| compound | system | functional | remark | result |
|---|---|---|---|---|
| adsorbate-free Ag(111) surface | ordered monolayer of the carboxylic acid C3H6O2 (R-COOH → RCOO* + ½ H2, R = ethyl), 3.97 × 10¹⁴ molecules/cm², 2 per cell | BEEF-vdW on rev-vdW-DF2 geometries | this kind of calculation missed its lab check; such changes were mostly too negative | work function shift ΔΦ on coating -0.25 eV |
| bare (010) facet of the β polymorph of Ga2O3 | ordered monolayer of C6H6O (R-OH → RO* + H*, R = phenyl, H* on a surface anion), 1.46 × 10¹⁴ molecules/cm², 1 per cell | r2SCAN+rVV10 on rev-vdW-DF2 geometries | this kind of calculation missed its lab check; such changes were mostly too negative; includes a rearrangement of the surface | change in work function after coating, taken as the vacuum-level step with band bending neglected -0.15 eV |